Computed values

| formula | space group | method | result | experimental value |
|---|---|---|---|---|
| MnSn3Ge8Te12 | Cm | r2SCAN+rVV10 | theoretical density 6.14 g/cm³; decomposition energy (negative if stable) 51 meV per atom; atomization energy per atom 3.30 eV per atom; electronic DOS g(EF) 0.00 per eV per atom | - |
| SrInGeH | P3m1 | r2SCAN+rVV10 | theoretical density 5.32 g/cm³; decomposition energy (negative if stable) 2 meV per atom; atomization energy per atom 3.26 eV per atom | - |
| YNiSn | Pnma | r2SCAN | theoretical density 7.28 g/cm³; decomposition energy (negative if stable) -40 meV per atom; atomization energy per atom 4.72 eV per atom; electronic DOS g(EF) 0.52 per eV per atom | - |
| ScHf5N5 | C2/m | r2SCAN+rVV10 | theoretical density 12.21 g/cm³; decomposition energy (negative if stable) 31 meV per atom; atomization energy per atom 7.50 eV per atom; electronic DOS g(EF) 0.34 per eV per atom | - |
| La3ZrPd12 | P4/mmm | r2SCAN | theoretical density 10.37 g/cm³; decomposition energy (negative if stable) 5 meV per atom; atomization energy per atom 4.99 eV per atom; electronic DOS g(EF) 0.21 per eV per atom | - |
| Mn5As4 | Cmc21 | r2SCAN | theoretical density 6.12 g/cm³; decomposition energy (negative if stable) 22 meV per atom; atomization energy per atom 3.48 eV per atom; electronic DOS g(EF) 0.35 per eV per atom | - |
| Dy3Au4Zn2 | Pnma | r2SCAN+rVV10 | theoretical density 12.91 g/cm³; decomposition energy (negative if stable) 24 meV per atom; electronic DOS g(EF) 0.52 per eV per atom | - |
| MoRu2 | C2/m | r2SCAN | theoretical density 11.62 g/cm³; decomposition energy (negative if stable) 53 meV per atom; atomization energy per atom 6.07 eV per atom; electronic DOS g(EF) 0.75 per eV per atom | - |
| Ca4AlTi3Si4O19F | P-1 | r2SCAN | theoretical density 3.51 g/cm³; decomposition energy (negative if stable) 3 meV per atom; atomization energy per atom 6.46 eV per atom | - |
| Li6Cu8ZnMo12O48 | P1 | r2SCAN | theoretical density 4.60 g/cm³; decomposition energy (negative if stable) 0 meV per atom; atomization energy per atom 5.15 eV per atom | - |
| BaS3 | P-421m | r2SCAN | theoretical density 3.85 g/cm³; decomposition energy (negative if stable) -28 meV per atom; atomization energy per atom 4.01 eV per atom | density = 3.94 g/cm³ (single crystal, X-ray density, X-ray diffraction) |
| LaInS3 | Pnma | r2SCAN | theoretical density 5.22 g/cm³; decomposition energy (negative if stable) 20 meV per atom; atomization energy per atom 4.66 eV per atom | LaInS3 (orthorhombic, Pbam): density = 4.58 g/cm³ (X-ray density) |
| Ti2Ge3Si | Pmma | r2SCAN | theoretical density 6.06 g/cm³; decomposition energy (negative if stable) 54 meV per atom; atomization energy per atom 4.71 eV per atom; electronic DOS g(EF) 0.24 per eV per atom | - |
| Hf2Zn3Al3 | P4mm | r2SCAN | theoretical density 8.09 g/cm³; decomposition energy (negative if stable) 8 meV per atom; atomization energy per atom 3.88 eV per atom; electronic DOS g(EF) 0.26 per eV per atom | - |
| wurtz-stannite Ag2CdGeS4 | - | r2SCAN | theoretical density 4.77 g/cm³; decomposition energy (negative if stable) -10 meV per atom; atomization energy per atom 3.24 eV per atom | density = 4.8334 g/cm³ (orthorhombic, Pmn2_1, X-ray density) |
| As4Se3S3 | Pmc21 | r2SCAN+rVV10 | theoretical density 4.55 g/cm³; decomposition energy (negative if stable) 59 meV per atom; atomization energy per atom 3.06 eV per atom | As4Se3S3 (amorphous): density = 3.92 g/cm³ |
| CsTbS2 | P63/mmc | r2SCAN | theoretical density 5.05 g/cm³; decomposition energy (negative if stable) -146 meV per atom | - |
| Mg2SiSe4 | Pnma | r2SCAN+rVV10 | theoretical density 4.03 g/cm³; decomposition energy (negative if stable) -26 meV per atom; atomization energy per atom 3.84 eV per atom | - |
| PbS3 | P21/m | optB86b-vdW | theoretical density 4.98 g/cm³; decomposition energy (negative if stable) 73 meV per atom | - |
| Cu2GaBS4 | I-4 | r2SCAN | theoretical density 4.29 g/cm³; decomposition energy (negative if stable) 9 meV per atom; atomization energy per atom 4.15 eV per atom | - |
| CrB-type PrNi | - | r2SCAN | theoretical density 7.44 g/cm³; decomposition energy (negative if stable) -12 meV per atom; electronic DOS g(EF) 0.78 per eV per atom | - |
| Li2PtSb | F-43m | r2SCAN | theoretical density 8.75 g/cm³; decomposition energy (negative if stable) -19 meV per atom; atomization energy per atom 3.58 eV per atom; electronic DOS g(EF) 0.30 per eV per atom | - |
| Ca2Zn3Ga | Cm | r2SCAN | theoretical density 4.62 g/cm³; decomposition energy (negative if stable) -2 meV per atom; atomization energy per atom 2.31 eV per atom; electronic DOS g(EF) 0.38 per eV per atom | - |
| MgGaVO4 | P4122 | r2SCAN+U | theoretical density 4.81 g/cm³; decomposition energy (negative if stable) -11 meV per atom | - |